r2SCAN on HSE06 geometries predicts that a Mn substitutional on Sn in rutile SnO2 (charge -1, spin 2, about C2h symmetry, nucleus: Sn with 6 O at 2.04 to 2.08 Å, 3.69 Å from the atom with the most spin, mean of 4 alike) (remark: the isotropic part lacks core polarization) has a Fermi contact term of the ¹¹⁹Sn hyperfine interaction of -46.9 MHz and an anisotropic part (A∥ − a)/2 of the ¹¹⁹Sn hyperfine interaction of -1.05 MHz.
r2SCAN on HSE06 geometries gives the Sn-Zn pair (Sn_Ga–Zn_Ga) in β-Ga2O3 (charge +1, spin 1/2, on the Ga site with 4 O at a mean 1.84 Å and the Ga site with 6 O at a mean 2.00 Å, about Cs symmetry, nucleus: Sn with 6 O at 2.01 to 2.10 Å, part of the defect, 3.73 Å from the atom with the most spin) (remark: the isotropic part lacks core polarization) a Fermi contact term of the ¹¹⁹Sn hyperfine interaction of 13.2 MHz and an anisotropic part (A∥ − a)/2 of the ¹¹⁹Sn hyperfine interaction of -0.17 MHz.
HSE06 predicts that the Sn-Na pair (Sn_Si–Na_i) in α-quartz SiO2 (charge 0, spin 1/2, about C1 symmetry, nucleus: Sn with 4 O at 1.99 to 2.05 Å, part of the defect and with the most spin) (remark: the isotropic part lacks core polarization) has a Fermi contact term of the ¹¹⁹Sn hyperfine interaction of -14343 MHz and an anisotropic part (A∥ − a)/2 of the ¹¹⁹Sn hyperfine interaction of -229 MHz.
PBEsol on HSE06 geometries gives the Se-Sn pair (Se_Si–Sn_Si) in Si (charge +1, spin 1/2, about C3v symmetry, nucleus: Sn with 3 Si at 2.52 Å and 1 Se at 2.71 Å, part of the defect, 4.15 Å from the atom with the most spin) (remark: probably depends on the cell's size; the isotropic part lacks core polarization) a Fermi contact term of the ¹¹⁹Sn hyperfine interaction of -2.08 MHz and an anisotropic part (A∥ − a)/2 of the ¹¹⁹Sn hyperfine interaction of -47.1 MHz.